Q: What does GGA-PBEsol give for Ba₃FeNb₂O₉ (#164)?
A: The longitudinal wave velocity of the polycrystalline aggregate is 6.310 km s⁻¹, the transverse wave speed cT in a polycrystalline solid is 3.496 km s⁻¹ and the elastic Debye temperature θD is 488.6 K.

Task: estimate the r2SCAN meta-GGA result for copper on the palladium site (CuPd) (12-fold site) in Pd₅HgAs (#123) (1 in every 20 substituted).
Answer: unit-cell parameter a 4.018 Å, c 7.032 Å, mean dopant–neighbour distance over the 12 closest atoms 2.837 Å and per-atom volume change ΔV/V0 -0.526 %

Task: estimate the MACE-MPA-0 (machine-learned potential) result for ordered BeHg₀.₅Zn₀.₅S₂ (#8).
Answer: atomic volume 19 A^3/atom

Task: estimate the HSE06 hybrid DFT result for In₃GaAl₂P₆ (#21).
Answer: unit-cell parameter a 5.665 Å, length of lattice vector b 17.01 Å, c 5.694 Å, ρ_calc 3.958 g/cm3, mean NN distance 2.424 Å and mean Al–neighbor distance (4 nearest neighbors) 2.388 Å

Q: What does r2SCAN meta-GGA give for a neutral missing palladium atom (VPd) in PbPdF₄ (#140) (24-atom supercell, elemental reference states)?
A: The ΔEf is 1.5 eV.

Task: estimate the PET-OMat-S (machine-learned potential) result for barium on the potassium site (BaK) in K₂ScRuO₆ (#225) (1 in every 8 substituted).
Answer: substitutional energy -3.6 eV

Task: estimate the GGA-PBEsol result for iron on the palladium site (FePd) in a sheet of PdGeS₃ (1 in every 4 substituted) (remark: doubtful: a reported test of magnetic order or of stability may not show what is said of it).
Answer: substitutional energy -0.3 eV

Task: estimate the r2SCAN meta-GGA result for the (100) surface of Cr₂As (#129) (5.2 Å thick film).
Answer: electronic DOS in a window of about ±0.2 eV centered on the Fermi energy 0.547 states/eV per atom, near-EF spin polarization 52.96 % and maximum atom-resolved spin moment 3.881 μ_B

Task: estimate the GGA-PBEsol result for the (010) surface of MnCo3Ga2 (Cmmm) (11.9 Å film).
Answer: work function Φ 4.9 eV

Task: estimate the HSE06 hybrid DFT result for the (001) surface of pseudo-scheelite CsO₄I (21.6 Å thick film).
Answer: mean NN distance 1.989 Å, vertical distance between the film's topmost and bottommost nuclei 19.78 Å and minimum distance between any two atoms 1.762 Å

Q: What does GGA-PBEsol give for a thin film exposing the (100) face of Cr₅Mn (≈13-Å-thick layer, film plane {100} in the underlying cubic frame, outermost Cr exchanged for Ti)?
A: The mean NN distance is 2.431 Å, the distance between the outermost atomic planes is 11.48 Å and the nearest-neighbor distance between a substituted site and the rest of the film is 2.500 Å.

Task: estimate the SevenNet-l3i5 (machine-learned potential) result for N substituting for C in Y2MnAuC (P4/mmm) (1 in 6).
Answer: substitutional energy -1.7 eV